DFT results

## ZrRuSi/AlGaSb2(001) Schottky contact
r2SCAN with HSE06 band edges results
remark: this method failed its lab check
n-type SBH: 0.66 eV
p-type SBH: 0.19 eV

## P63/mmc Ti2GaC(10-10) on P-4m2 InGaSb2(100) [zincblende (110)]
r2SCAN+rVV10 with HSE06 band edges results
remark: this method failed a lab check: a barrier's change between two metals on one substrate
n-type SBH: -0.21 eV
p-type SBH: 0.32 eV

## ZrB2/β-Ga2O3(100) Schottky contact
r2SCAN with HSE06 band edges results
remark: this method failed its lab check
n-type SBH: 0.18 eV
p-type SBH: 4.00 eV

## tetragonal Ta4N5(001) contact to cubic Lu2Ti2O7(100)
r2SCAN+rVV10 with HSE06 band edges results
remark: this method failed a lab check: a barrier's change between two metals on one substrate
n-type SBH: 1.15 eV
p-type SBH: 3.12 eV

## orthorhombic AuSn4(001) contact to xenotime TbPO4(110)
r2SCAN+rVV10 with HSE06 band edges results
remark: this method failed a lab check: a barrier's change between two metals on one substrate; 4f levels left out
n-type SBH: 2.96 eV
p-type SBH: 4.95 eV

## Ru2Si/Si(001) Schottky contact, with interfacial N
r2SCAN with HSE06 band edges results
remark: this method failed its lab check
n-type SBH: 0.80 eV
p-type SBH: 0.32 eV

## Ru/InGaP2(110) Schottky contact
r2SCAN with HSE06 band edges results
remark: this method failed a lab check: a barrier's change between two contacts on one III–V crystal; this method failed a lab check: a barrier's change between two nitrides or other such compounds on Si or Ge
n-type SBH: 0.51 eV
p-type SBH: 1.23 eV

## ZrSi2/Ga2AsP(110) Schottky contact
r2SCAN with HSE06 band edges results
remark: this method failed a lab check: a barrier's change between two contacts on one III–V crystal; this method failed a lab check: a barrier's change between two nitrides or other such compounds on Si or Ge
n-type SBH: 1.05 eV
p-type SBH: 0.75 eV